First-principles data

* MgYScAl [F-43m], Hf-for-Y substitution (Hf_Y), sublattice concentration 1/8: HSE12s N(E) within ~0.4 eV of EF 0.515 states/eV per atom
* (010)-oriented Sr5N2S2 surface [C2/m], 7.3 Å thin film: r²SCAN surface energy γ 0.68 J m-2
* (010)-oriented TiNi2CuAl2 surface [Amm2], 4.2 Å thin film: r²SCAN surface energy γ 1.65 J m-2
* MgPt6Bi [P4/mmm], Co substituting for Pt (next to 4 Mg and 8 Pt), 1 in 24: r2SCAN+rVV10 N(E) within ~0.4 eV of EF 0.410 states/eV per atom, spin polarization near the Fermi level -4.12 %, total spin magnetic moment of the cell 3.372 Bohr magnetons, highest spin moment of any atom 2.208 Bohr magnetons